First-principles data

USn [#123]; DFT (PBEsol); net magnetic moment 1.10 μB per atom
YMn2O6 [#162]; DFT-LDA; net magnetic moment 0.56 μB per atom
CrAu3 [Pm-3m], spins 120° spiral; DFT-LDA; net magnetic moment 0.00 μB per atom
Cr3GaTiSe8 [#160], ↑↑↓; M06-SX; net magnetic moment 0.23 μB per atom
ZnCdMnNbO6 [#1], ferromagnetically ordered; BLYP+U; net magnetic moment 0.40 μB per atom
MnFe2PtCo2 [#99]; r2SCAN meta-GGA (remark: doubtful: it relaxed to a cell whose proportions differ from the given one's by over 8%); net magnetic moment 0.00 μB per atom
CoNi2Ga [P4/mmm], -1% biaxial strain in the (001) plane; TM; net magnetic moment 0.52 μB per atom
RbCo2Se2 [#139]; r2SCAN meta-GGA (remark: doubtful: it relaxed to a cell whose proportions differ from the given one's by over 8%); net magnetic moment 0.99 μB per atom
Ti4Fe2IrRh [#123]; DFT (PBEsol); net magnetic moment 0.18 μB per atom
Rh3Co13 [Cmm2]; r2SCAN meta-GGA; net magnetic moment 1.61 μB per atom
Cr3NbV2N6 [P3m1]; TASK (remark: doubtful); net magnetic moment 0.66 μB per atom
AgFeBr2I2 [#5]; r2SCAN+rVV10; net magnetic moment 0.00 μB per atom
Co2Cu2Al3 [I4mm]; DFT (PBEsol); net magnetic moment 0.03 μB per atom
CaMnO2 [#59], under an applied pressure of 2 GPa; HSEsol; net magnetic moment 1.25 μB per atom
VFe3 [#139]; DFT (PBEsol) (remark: doubtful); net magnetic moment 1.34 μB per atom
MgMnSi [#129], -1.2% [001] uniaxial strain; DFT (PBEsol); net magnetic moment 0.55 μB per atom